Calculated properties

Q: What does ωB97M-V/SMD//B3LYP-D4 give for the reaction of CH₃C(O)OOH with SnH₃(GeH₃) in water to give CH₃COOH and SnH₃(OGeH₃) (undissociated molecules at 1 mol/L in pure water, no explicit solvent) (remark: checked against only a few measurements)?
A: The Gibbs free energy change for the reaction at 25 °C is -333.7 kJ mol⁻¹ and the electronic reaction energy is -336.8 kJ mol⁻¹.

Q: What does PBE0-D3(BJ)/SMD//B3LYP-D4 give for the reaction NH₂OH + Si(OH)₃(N(SiH₃)₂) → Si(OH)₃(ONH₂) + SiH₃(NHSiH₃) in aqueous solution (undissociated molecules at 1 mol/L in pure water, no explicit solvent) (remark: checked against only a few measurements)?
A: The Gibbs free energy change for the reaction at 25 °C is -21.7 kJ mol⁻¹.